DFT results

Formula  Symmetry  Case  Theory  Remark  Substitutional energy [eV]
IrBaO3  #15  Sc dopant on a Ba site (10-fold site), 1 out of 6  DFT-HSE06  doubtful: the cell isn't fully relaxed  -1.08
NiPtHf2Si2  #160  Ag dopant on a Pt site, 1 out of 4  DFT-HSE06  doubtful: it includes the strain energy of another functional's geometry  4.04
Hf2AsP  #166  W dopant on a Hf site, 1 out of 32  SOGGA  -  2.86
Cu6GaO8  I4/mmm  Ni substituting for Cu, 1 in 12  DFT-PBEsol  -  -0.70
Mo3WS3Se5  #6  P dopant on a S site (site 1 of 3), 1 out of 6  DFT (LDA)  doubtful: it includes the strain energy of another functional's geometry  1.75
Pb6S5Se  #164  I dopant on a S site (site 2 of 3), 1 out of 15  DFT-r2SCAN  -  0.86
D024 Pt3Zr  -  Hf dopant on a Zr site (site 2 of 2), 1 out of 8  WC  doubtful: it includes the strain energy of another functional's geometry  -0.17
NbZr5C6  #12  Si dopant on a C site (site 2 of 2), 1 out of 18  rev-vdW-DF2  doubtful: it includes the strain energy of another functional's geometry  2.61
Pd9Mg2Ca  #123  Zn dopant on a Mg site, 1 out of 4  DFT-PBEsol  -  0.66
CdMg3O4  #65  Hg dopant on a Cd site, 1 out of 4  r2SCAN+SOC  -  2.46
TaS2  #166  Sb dopant on a Ta site, 1 out of 8  r2SCAN+D3(BJ)  -  3.69
Cu10Sn3  P63/m  Ag substituting for Cu (site 2 of 4), 1 in 20  DFT-PBEsol  -  0.29
Ba4Nb2O9  P63/m  Ta substituting for Nb, 1 in 4  DFT-PBEsol  -  -0.58
tetragonal TiSrO3  #140  Br dopant on an O site (6-fold site), 1 out of 24  MACE-MPA-0 (machine-learned potential)  -  4.85
M-type TaGdO4  -  Lu dopant on a Gd site, 1 out of 4  SOGGA  doubtful: it includes the strain energy of another functional's geometry  0.15
Ba4Ge2O  P21/m  Al substituting for Ge (site 1 of 2), 1 in 8  WC  doubtful: it includes the strain energy of another functional's geometry  1.18
A15 AuTi3  -  Ca dopant on a Ti site, 1 out of 24  PET-OMAD-S (machine-learned potential)  -  1.88
Mo3NbTi2N6  #146  C dopant on a N site (site 1 of 2), 1 out of 24  DFT-r2SCAN  -  1.39
Se  #221  P on a lattice site, 1 out of 32  DFT (LDA)  doubtful  0.35
ZnIrY  #157  Cu dopant on a Zn site, 1 out of 9  DFT-r2SCAN  -  0.64
Pb5Ba3  #63  Ga dopant on a Pb site (11-fold site), 1 out of 20  DFT-PBEsol  -  0.28
Y4Mg5Sr  #123  Lu dopant on an Y site (next to 8 Mg and 6 Y), 1 out of 16  PET-MAD-S 1.6 (machine-learned potential)  -  0.12
HfZrCr4  F-43m  Mo substituting for Cr, 1 in 16  DFT-r2SCAN  -  -0.32
Sr4N2BrI  #166  P dopant on a N site, 1 out of 8  rev-vdW-DF2  doubtful: it includes the strain energy of another functional's geometry  -0.17